Computed values

rhombohedral Al$_{2}$CoFe$_{4}$Ti (R3m, No. 160) | r2SCAN | shear modulus: 36 GPa | Young's modulus: 100 GPa
rhombohedral PtFe$_{2}$MgO$_{6}$ (R3, No. 146) | r2SCAN+U | density: 6.78 g/cm³ | energy above competing phases: 21 meV/atom
trigonal ScTe$_{2}$ (P$\bar{3}$m1, No. 164) | r2SCAN+rVV10 | density: 5.50 g/cm³ | cohesive energy: 4.12 eV/atom | states at Fermi level: 0.599 per eV per atom
(0001)-oriented rhombohedral Ta$_{7}$Ca$_{6}$N$_{14}$ surface (R$\bar{3}$, No. 148) | PBEsol | surface energy: 1.41 J/m²
Os2IrAl4 (I4/mmm) | r2SCAN | shear modulus: 137 GPa | Young's modulus: 342 GPa
Mg5Te4S (I-4m2) | r2SCAN+rVV10 | lattice thermal conductivity in its best direction at 300 K by the Boltzmann equation in r2SCAN: 8.63 W/(m K) | rise in the lattice thermal conductivity in r2SCAN with dispersion forces at 300 K with one isotope of each element: 3.8 %
Pb3Sb4O9 (R3), temperature: 300 | r2SCAN | lattice thermal conductivity along c at 300 K by the Boltzmann equation in r2SCAN: 0.51 W/(m K)
orthorhombic Al$_{3}$MnSb$_{3}$Se (Pmm2, No. 25) | HSE06 | formation energy: -0.43 eV per atom
orthorhombic GeS (Cmcm, No. 63) | r2SCAN+rVV10 | shear modulus: 20 GPa | Young's modulus: 49 GPa
rhombohedral AlZn$_{3}$ (R$\bar{3}$m, No. 166) | r2SCAN | spin polarisation of the current, negative for the minority spin: 0.00 % | lowest plasma frequency of any direction: 9.85 eV | highest plasma frequency of any direction: 10.28 eV | resistivity times mean free path: 7.3 10⁻¹⁶ Ω m² | resistivity times mean free path, along the best axis: 7.2 10⁻¹⁶ Ω m² | resistivity times mean free path, along the worst axis: 7.4 10⁻¹⁶ Ω m²
Nb5TcNi2B6 (Cm) | r2SCAN | phonon-limited resistivity at 300 K along the best direction in r2SCAN, with any correction for spin-orbit coupling: 58.05 μΩ cm
monoclinic TiAl$_{2}$MgN$_{4}$ (Pc, No. 7) | r2SCAN | bulk modulus: 178 GPa
tetragonal RhO$_{2}$ (P4$_{2}$/mnm, No. 136) | PBEsol | shear modulus: 101 GPa | Young's modulus: 269 GPa
ZrMnCo2As2 (I-42d) | r2SCAN | calculated band gap: 0.00 eV
orthorhombic Ga$_{5}$As$_{5}$H$_{5}$I$_{2}$BrCl$_{2}$ (Pmn2$_{1}$, No. 31) | HSE06+D3 | formation energy: -0.41 eV per atom
MgAu2O4 (C2/c), temperature: 300, mass of: Mg, mass: 200.0 | Boltzmann equation in r2SCAN, with Mg's mass set to 200 | mean lattice thermal conductivity at 300 K by the Boltzmann equation in r2SCAN, with one element's mass changed: 3.74 W/(m K) | lattice thermal conductivity in its best direction at 300 K by the Boltzmann equation in r2SCAN, with one element's mass changed: 4.32 W/(m K) | lattice thermal conductivity in its worst direction at 300 K by the Boltzmann equation in r2SCAN, with one element's mass changed: 3.44 W/(m K) | ratio of the best direction's lattice thermal conductivity to the worst's at 300 K by the Boltzmann equation in r2SCAN, with one element's mass changed: 1.26 | mean lattice thermal conductivity with one isotope of each element at 300 K by the Boltzmann equation in r2SCAN, with one element's mass changed: 3.78 W/(m K) | mean width of the phonons, as a share of their frequency, at 300 K by the Boltzmann equation in r2SCAN, with one element's mass changed: 1.84 %
(021)-oriented orthorhombic LaThGe$_{2}$MoN$_{7}$ surface (Cmm2, No. 35) | r2SCAN | surface energy: 1.32 J/m²
rhombohedral VCaO$_{2}$ (R$\bar{3}$m, No. 166) | r2SCAN+U | density: 4.40 g/cm³ | energy above competing phases: 26 meV/atom
rhombohedral V$_{2}$B$_{2}$C (R$\bar{3}$m, No. 166) | PBEsol | magnetic moment: 0.00 μB per atom
Lu3Cu6ScIn2O12 (C2/m) | r2SCAN+U | density: 6.79 g/cm³ | energy above competing phases: 35 meV/atom
Tl3InNb4O8F8 (P1) | HSE06 | calculated least direct gap: 3.36 eV
Na2In2Bi2Sb5As (P21/m), temperature: 600, bands: hse06, carriers: electrons, doping: 19 | strained cells' levels (r2SCAN, without spin-orbit coupling) | electrons' deformation potential: 3.2 eV
Ba4Mg2B3C9O15N9 (R3) | HSE06 | electronic permittivity: 3.05
Zn2AsI (Pna21), (012) surface | r2SCAN+rVV10 | surface energy: 0.53 J/m²